Calculated properties

optB88-vdW//r2SCAN+rVV10 run on amorphous HfO2 with 6.7 OH per nm², reaction Hf(NMe2)4 → HfC8H24N4(H)* (in which the surface's O-H bond parts, with what it took from the surface in brackets; Hf(NMe2)4 = tetrakis(dimethylamido)hafnium) at a full inhibitor layer of imidazole (bound by imidazole + OH* → C3H3N2* + H2O; 3.3 per nm²), less one molecule per cell,, 1.19 nm² cell (remark: not checked against measurements; one patch of a glass that a learned potential made) finished: reaction energy with the products still adsorbed, referenced to the separated reactants = -2.37 eV
optB88-vdW//r2SCAN+rVV10 run on TiN(111), with a full layer of O in the places of the next N, and H on one O in three, carrying the product of Ru(chd)(CO)3 → Ru(chd)(CO)2* + CO, reaction Ru(chd)(CO)2* + H2 → Ru(chd)(CO)(H2)* + CO, 0.93 nm² cell (remark: not checked against measurements) finished: reaction energy with the products still adsorbed, referenced to the separated reactants = 1.21 eV, reaction energy from the separated reactants to the separated products = 1.53 eV, energy of desorption of the volatile product = 0.31 eV